Simulation summary

Compound; Space group; Method; Result
Hf2ON2; I4/mmm; DFT-r2SCAN; mh* (ab plane) 0.43 m_e
CaCu2SiS4; I-42m; DFT-r2SCAN; "mh* (ab plane) 1.1 m_e; mh* along c 0.82 m_e"
Na2Co(HPO3)2; P2_12_12_1; r2SCAN+U; hole effective mass along the a axis 6.2 m_e
(H3O)2LiTiF6; C2/m; r2SCAN+U+rVV10; mh* along c 36 m_e